methylated amorphous SiO2 (a model of SiOCH), with 2.8 Si-CH3 and 1.4 OH per nm², reaction O-H* + Ru(EtCp)(dmpd) → O-Ru(EtCp)* + Hdmpd (Ru(EtCp)(dmpd) = (2,4-dimethylpentadienyl)(ethylcyclopentadienyl)ruthenium) at a full inhibitor layer of butylphosphonic acid (bound by BuPO3H2 + OH* → PC4H10O3* + H2O; 0.7 per nm²), 1.45 nm² cell
functional: ωB97M-V//r²SCAN+rVV10
remark: not checked against measurements; one patch of a glass that a learned potential made; the slab may have a lower form; the top may be a constrained point on the way into the layer
transition-state energy (relative to the separated reactants): 1.29 eV
shift of the transition-state energy by the inhibitor (inhibited less uninhibited surface, each at its best site): 0.86 eV

InGaZnO₄ in the amorphous state, In atom (bonded to 5 O and 1 H; to 5 O without the defect; 2.17 Å from the defect) at an O vacancy holding two H (charge 0; as two H on metals; the missing O was bonded to 1 In, 1 Ga and 1 Zn; nearest metals Ga at 1.9 Å, Zn at 2.3 Å, In at 2.5 Å, Ga at 2.8 Å and Ga at 3.1 Å)
functional: LAK on r²SCAN geometries
remark: such values missed their lab check, which had only other elements; a learned potential made the glass; includes a lasting rearrangement of the glass
quadrupole coupling C_Q of ¹¹⁵In: 202 MHz